DFT results

- V₂MoMn, (110) film, roughly 8 Å in thickness, outermost Mn sites occupied by Hf: r2SCAN density of states within about 0.2 eV of the Fermi energy 1.018 states/eV per atom
- rhombohedral Ta₂Mo₅ [R3̄m, rhombohedral]: MGGAC density of states within about 0.2 eV of the Fermi energy 0.426 states/eV per atom
- monoclinic Y₂RhSn [P2₁/m, monoclinic], (010) slab, t_film = 3.9 Å: PBEsol density of states within about 0.2 eV of the Fermi energy 0.789 states/eV per atom
- monoclinic PdAu₃Al [C2/m, monoclinic]: r2SCAN density of states within about 0.2 eV of the Fermi energy 0.272 states/eV per atom